Calculated properties

Formula, Space group, System, Functional, Remark, Largest spin moment on one atom [μB]
Cd3Zn5Se8, "Pmm2, #25", "neutral H interstitial, periodic cell with 32 atoms", r2SCAN, doubtful, 0.487
Rb2LiCrBr6, P-3m1, "(10-10) surface, 12.6 Å film", HISS, -, 3.051
(100)-oriented TlCuBiCl6 surface, "C2, #5", thickness t = 10.4 Å, LDA, -, 0.449
LaVO3, Pnma, "(100) surface, 5.5 Å film", HSE06, not the ground state, 1.522
(101)-oriented MnFe2F8 surface, "I-42m, #121", thickness t = 4.3 Å, r2SCAN, not the ground state, 4.360
(110)-oriented thortveitite-type Mn2As2O7 surface, -, thickness t = 5.2 Å, r2SCAN, not the ground state; doubtful: the result may have an error that comes from the set-up or the analysis, 4.304
Ca5MnP4, Cm, -, optB86b-vdW+U, not the ground state, 4.440
CsVMo2O8, "P-3, #147", "substitutional Nb impurity at the Mo site, 1-in-6 replacement", PBEsol, doubtful: the result may have an error that comes from the set-up or the analysis, 1.095
InNiF6, "R-3, #148", -, r2SCAN+rVV10, -, 2.245
FeCuBi2O6, R3, -, r2SCAN+rVV10, not the ground state; doubtful, 3.633
Ga15SeN16, R3m, -, PBEsol+D3(BJ), -, 0.193
KMoPO5Cl, P4/nmm, "(100) surface, 6.4 Å film", HSE06, -, 0.489
Ba3UAgS6, "R-3c, #167", -, r2SCAN, -, 1.163
CaRh2O6, "P-31m, #162", -, HSEsol, -, 0.853
rhombohedral NdOF, R-3m, -, SOGGA, -, 2.833
(010)-oriented Ga2V2O7 surface, "C2/m, #12", thickness t = 12.8 Å, HISS, -, 0.820
MgCrF6, "R-3, #148", -, LDA+U, -, 1.938
Zn2CrAl3O8, R-3m, "Pb substituting for Cr, 1 in 4", PBEsol, -, 2.495
(110)-oriented NiAlS2 surface, "I-42d, #122", thickness t = 3.7 Å, r2SCAN, -, 0.861
Y6CoBr10, "P-1, #2", -, HSE06, -, 1.197
VNbO4, C2/c, "(010) surface, 10.0 Å film", HSE06, -, 1.628
(10-10)-oriented CsNiI3 surface, "P6_3/mmc, #194", thickness t = 20.5 Å, PBEsol, not the ground state, 1.235
NaHf2VF11, "C2/m, #12", -, r2SCAN+D3(BJ), -, 2.418
(100)-oriented Rb2NiBr5 surface, "I4mm, #107", thickness t = 7.4 Å, r2SCAN+rVV10, -, 0.902